[r2SCAN+rVV10] pristine C54 TiSi2(001), surface Ti atom (bonded to 6 Si, and to F and N of the adsorbate; 0.1 Å above the adsorbate-free surface's top heavy atom) beside reacted NF3 (split into N (on Si and Ti), F (on Si) and 2 × F (on Ti)), adsorption density 0.64 nm⁻² (remark: the thin slab distorts; the surface is metastable, as it has a lower form; other products may be lower): smallest bond length d(Ti–Si) = 2.66 Å, longest Ti–Si bond = 2.91 Å, surface–adsorbate Ti–F bond length = 1.80 Å, surface–adsorbate Ti–N bond length = 2.34 Å